Computed values

NbS₂ (niobium(IV) sulfide) (P6̄m2, no. 187), +4.5% shear, axes [112̄0] and [11̄00] by rev-vdW-DF2 => calculated VBM–CBM gap 0.0 eV [experiment: unstrained NbS2 (phase not stated): band gap = 0 eV (a metal, no gap)]
NaClF (I4/mmm, no. 139), biaxially strained by +1.6% in the (110) plane by AM05 => calculated VBM–CBM gap 1.9 eV
MgZnCo₄S₈ (F4̄3m, no. 216) by evGW@r²SCAN => calculated VBM–CBM gap 1.7 eV
InAl₄PSb₄ (I4̄, no. 82), at a pressure of 1 GPa by PBEsol => calculated VBM–CBM gap 1.1 eV
Cd₂Ge₂Sb₃P (C2, no. 5) by HSE06 => calculated VBM–CBM gap 0.5 eV
AgCu₄ (P4₂/m, no. 84) by r²SCAN => calculated VBM–CBM gap 0.0 eV
PtMo₂Se₄Te₂ (P6̄m2, no. 187) by HSE12 => calculated VBM–CBM gap 0.0 eV
NaCdI3 (R-3), +2% biaxial strain in the (0001) plane by RS-DDH => calculated VBM–CBM gap 3.7 eV